Simulation summary

C5Cl3MnO5Sn (P21/c, no. 14) (+2% equibiaxial strain in (001), other strain components zero) was studied in r2SCAN+rVV10, where its conduction-band effective mass equals 1.95 m_e.
PdAuSn (F-43m, no. 216) was studied in SevenNet-0 (machine-learned potential), where its volume per atom equals 21.7 A^3/atom.
Mg2SnZnO4 (P2/m, no. 10) (at a pressure of 8 GPa) was studied in r²SCAN (remark: doubtful), where its hole conductivity effective mass (directional harmonic mean) equals 0.930 m_e.
Within PBEsol, SrMnNiGa2 (C2) is found to have a mean bond length between the Ga site and its 4 nearest neighbours of 2.428 Å.
KAlTe2 (P42/m) (-1.5% biaxial strain in the (001) plane) was studied in PBEsol, where its conduction-band effective mass equals 0.69 m_e.
W2MnPtNi2 (P4mm, no. 99) was studied in PET-OMat-S (machine-learned potential) (remark: not the ground state), where its formation energy per atom equals -0.02 eV/atom.
Within r²SCAN, Fe2CoPt3Ni2 (R3m, no. 160) is found to have a formation energy per atom of -0.05 eV/atom.
Within HSE06, Ba2HfSe4 (P21/m, no. 11) is found to have a minimum first-shell distance around Ba of 3.281 Å and a longest Ba–X distance (X = first-shell neighbor) of 3.828 Å.
Rh8Fe (I4/mmm, no. 139) (at a pressure of 4 GPa) was studied in r²SCAN, where its calculated band gap equals 0.00 eV.
Within MACE-MPA-0 (machine-learned potential), GeSnSTe (P4/mmm, no. 123) (at a pressure of 2 GPa) is found to have a volume per atom of 25.6 A^3/atom.
TiAu2 (I4/mmm, no. 139) (-0.75% equibiaxial strain in (110)) was studied in MACE-MPA-0 (machine-learned potential), where its total energy per atom referenced to zero strain equals 2.330 meV atom⁻¹ and its mean in-plane normal stress in the tension-positive convention equals -2.930 GPa.
Within OFR2, HfWCN (P3m1) is found to have a N(E) within ~0.2 eV of EF of 0.325 states/eV per atom.